Computed values

Within vdW-DF2, BCl3/IrO2(110), clean surface (coverage 0.83 per nm², intact) (remark: the thin slab distorts; at best metastable, as a reacted form is lower in r2SCAN+rVV10) is found to have a shortest interfacial Cl-Ir bond, adsorbate Cl to substrate Ir of 2.43 Å.